| Compound | Symmetry | Case | Method | Formation energy [eV per atom] |
|---|---|---|---|---|
| Ba4LaBiSe4 | P4/nmm | - | GGA-PBE | -1.87 |
| Cu1 K1 O6 Sr1 W1 | #216 | - | r²SCAN | -2.09 |
| Hg1 K2 Te2 | #72 | - | GGA-PBE | -0.76 |
| Ca2 I1 O3 V1 | #11 | - | r²SCAN | -2.69 |
| C1 Cr6 N1 Sb2 | #225 | non-spin-polarized | GGA-PBE | 0.06 |
| F2 O2 Te1 | #167 | - | r²SCAN | -1.50 |
| Ge2 Hg1 La2 | #127 | - | r²SCAN | -0.81 |
| Hg2 O1 | #15 | - | r2SCAN+rVV10 | -0.29 |